At the r2SCAN meta-GGA level, a neutral H interstitial in Cs3MnH5 (I4/mcm) (36-atom cell) shows a net spin magnetisation per cell of 19 Bohr magnetons and a max. atomic spin moment ms of 3.694 Bohr magnetons. At the r2SCAN meta-GGA level, the V_{Fr}× defect in NbK2FrO4 (I-42m) (cell size N_atoms = 32) shows a net spin magnetisation per cell of 1 Bohr magnetons and a max. atomic spin moment ms of 0.087 Bohr magnetons. At the r2SCAN+D3(BJ)-ATM level, the V_{In}× defect (site 1 of 3) in In3Sc2N5 (R3m) (cell size N_atoms = 30) shows a net spin magnetisation per cell of 3 Bohr magnetons and a max. atomic spin moment ms of 0.787 Bohr magnetons. According to SCAN+rVV10, the V_{In}× defect in a sheet of InSiTe3 (cell size N_atoms = 30) (remark: doubtful) has a net spin magnetisation per cell of 3 Bohr magnetons. According to r2SCAN meta-GGA, the Hg_{Ga} defect (site 2 of 3) in AlGaO3 (Cm) (sublattice concentration 1/9) has a net spin magnetisation per cell of 1 Bohr magnetons and a max. atomic spin moment ms of 0.225 Bohr magnetons. At the DFT (PBEsol) level, N substituting for O (site 1 of 3) in Y3O4Cl (Cmcm) (1 in 16) shows a net spin magnetisation per cell of 1 Bohr magnetons and a max. atomic spin moment ms of 0.695 Bohr magnetons. According to r2SCAN meta-GGA, the S_{Cl} defect in a sheet of AlInCl6 (sublattice concentration 1/24) has a net spin magnetisation per cell of 1 Bohr magnetons and a max. atomic spin moment ms of 0.667 Bohr magnetons. According to r2SCAN+D4, the H_{O} defect (site 1 of 3) in Bi2SO6 (C2/c) (doped with 2.78% hydrogen) has a net spin magnetisation per cell of 1 Bohr magnetons and a max. atomic spin moment ms of 0.187 Bohr magnetons. At the r2SCAN meta-GGA level, the Ni_{Fe} defect in strontium iron niobate (Fm-3m) (sublattice concentration 1/4) (remark: not the ground state) shows a net spin magnetisation per cell of 16 Bohr magnetons and a max. atomic spin moment ms of 3.963 Bohr magnetons. At the LAK level, the Nb_{In} defect in cubic indium nitride (sublattice concentration 1/16) (remark: doubtful) shows a net spin magnetisation per cell of 0.002 Bohr magnetons. According to r2SCAN meta-GGA, the V_{Cl}× defect in AgLiCl2 (P-4m2) (cell size N_atoms = 32) has a net spin magnetisation per cell of 1 Bohr magnetons and a max. atomic spin moment ms of 0.129 Bohr magnetons. According to DFT (PBEsol), the Ni_{Fe} defect in PtFeSc2 (Fm-3m) (sublattice concentration 1/8) (remark: doubtful) has a net spin magnetisation per cell of 1.911 Bohr magnetons and a max. atomic spin moment ms of 0.566 Bohr magnetons. At the DFT (PBEsol) level, H substituting for O (site 1 of 2) in Sr2MnAsO6 (I4/m) (1 in 24) shows a net spin magnetisation per cell of 17 Bohr magnetons and a max. atomic spin moment ms of 3.473 Bohr magnetons. According to r2SCAN+rVV10, the P_{S} defect in Sn3HfS2Se6 (P2/m) (sublattice concentration 1/4) has a net spin magnetisation per cell of 0.926 Bohr magnetons and a max. atomic spin moment ms of 0.431 Bohr magnetons. According to HSE06 hybrid DFT, the Na_{Sn}× defect in Sn12SrNa10 (I-43m) (cell size N_atoms = 46) has a net spin magnetisation per cell of 1 Bohr magnetons. According to r2SCAN meta-GGA, Ge substituting for Ga in TiGa2F8 (C2/m) (1 in 6) has a net spin magnetisation per cell of 1 Bohr magnetons and a max. atomic spin moment ms of 0.563 Bohr magnetons. At the r2SCAN meta-GGA level, the Sb_{Ge} defect in germanium disulfide (I-42d) (sublattice concentration 1/16) shows a net spin magnetisation per cell of 1 Bohr magnetons and a max. atomic spin moment ms of 0.126 Bohr magnetons. At the SCAN+rVV10 level, Y substituting for Ca in CaWO4 (I41/a) (25% Y) shows a net spin magnetisation per cell of 1 Bohr magnetons and a max. atomic spin moment ms of 0.352 Bohr magnetons. At the DFT (PBEsol) level, a neutral Na vacancy (6-fold site) in Na2CaP2O7 (P-1) (48-atom cell) shows a net spin magnetisation per cell of 1 Bohr magnetons and a max. atomic spin moment ms of 0.093 Bohr magnetons. At the mBEEF level, the In_{Co} defect in defect chalcopyrite cobalt thiogallate (doped with 12.5% indium) shows a net spin magnetisation per cell of 20 Bohr magnetons and a max. atomic spin moment ms of 2.411 Bohr magnetons. At the DFT-LDA level, the Sn_{In}× defect in MoSnIn2O8 (Cmmm) (cell size N_atoms = 24) (remark: doubtful) shows a net spin magnetisation per cell of 0.000 Bohr magnetons and a max. atomic spin moment ms of 0.001 Bohr magnetons. At the DFT-LDA level, Ir substituting for Zr in cubic BaZrO3 (Pm-3m) (1 in 8) shows a net spin magnetisation per cell of 0.998 Bohr magnetons and a max. atomic spin moment ms of 0.582 Bohr magnetons. At the DFT (PBEsol) level, the Cd_{Mn} defect in orthorhombic perovskite lanthanum manganite (sublattice concentration 1/8) (remark: doubtful: the moment doesn't fit the electron count, so bands are partly filled on this k-mesh) shows a net spin magnetisation per cell of 26.45 Bohr magnetons and a max. atomic spin moment ms of 3.439 Bohr magnetons. According to r2SCAN+rVV10, Pt substituting for Li in Na2Li2RuO4 (C2/m) (1 in 6) (remark: not the ground state) has a net spin magnetisation per cell of 7 Bohr magnetons and a max. atomic spin moment ms of 1.387 Bohr magnetons. At the r2SCAN meta-GGA level, the Co_{Al} defect in chalcopyrite silver aluminum selenide (doped with 6.25% cobalt) shows a net spin magnetisation per cell of 4 Bohr magnetons and a max. atomic spin moment ms of 2.511 Bohr magnetons. According to r2SCAN meta-GGA, the Sb_{Zr} defect in baddeleyite (zirconia) (sublattice concentration 1/16) has a net spin magnetisation per cell of 1 Bohr magnetons and a max. atomic spin moment ms of 0.190 Bohr magnetons. At the B3PW91 level, the V_{P}× defect (next to 1 Ga and 3 In) in Ga3InP2As2 (P3m1) (cell size N_atoms = 32) (remark: doubtful) shows a net spin magnetisation per cell of 0.500 Bohr magnetons and a max. atomic spin moment ms of 0.064 Bohr magnetons. At the DD-RSH-CAM level, the V_{Zr}× defect in cesium zirconate (Cmcm) (cell size N_atoms = 36) shows a net spin magnetisation per cell of 4 Bohr magnetons and a max. atomic spin moment ms of 0.797 Bohr magnetons. According to mBEEF, In substituting for Hg in Li2HgBr4 (P-42m) (1 in 4) has a net spin magnetisation per cell of 1.002 Bohr magnetons and a max. atomic spin moment ms of 0.371 Bohr magnetons. According to DFT (PBEsol), the V_{Pb}× defect in a sheet of PbBaI (cell size N_atoms = 24) (remark: doubtful) has a net spin magnetisation per cell of 0.500 Bohr magnetons and a max. atomic spin moment ms of 0.028 Bohr magnetons. At the r2SCAN+D3(BJ)-ATM level, the Sb_{Se} defect (next to 3 Cd and 1 Zn) in ZnCd2SeTe2 (P3m1) (sublattice concentration 1/6) (remark: doubtful: the moment doesn't fit the electron count, so bands are partly filled on this k-mesh) shows a net spin magnetisation per cell of 0.555 Bohr magnetons and a max. atomic spin moment ms of 0.099 Bohr magnetons. According to Hartree-Fock, a substitutional vanadium impurity at the Zn site (site 1 of 3) in Zn3HgCd3Te7 (R3m) (sublattice concentration 1/9) has a net spin magnetisation per cell of 3 Bohr magnetons and a max. atomic spin moment ms of 2.758 Bohr magnetons.